DFT results

| Crystal | Symmetry | Method | Energy relative to the C222 structure [meV/atom] |
|---|---|---|---|
| SiSn | F-43m | LDA | -169.1 |